DFT results

RbKOsO2F4 [Cm] by hybrid DFT (HSE06) → mixing enthalpy with respect to C2/m K2OsO2F4 and C2/m Rb2OsO2F4 3.178 meV/atom